Simulation summary

| formula | symmetry | system | functional | remark | lattice thermal conductivity perpendicular to the c axis at 300 K [W/mK] | lattice thermal conductivity along the c axis at 300 K [W/mK] |
|---|---|---|---|---|---|---|
| β-Si3N4 | P63/m | K on Si's site, charge -3, K relaxed off the site, like an interstitial beside a vacancy, no free-carrier scattering, 1e20 defects/cm³ | PBEsol (partly with r2SCAN force constants) + T-matrix and Boltzmann transport | the same calculation in r2SCAN missed its lab check on dopants that give free carriers; the defect's scattering is probably a little low; this method makes the pure crystal's conductivity far too high; rough, as a distortion around the defect is nearly unstable | 51.8 | 86.3 |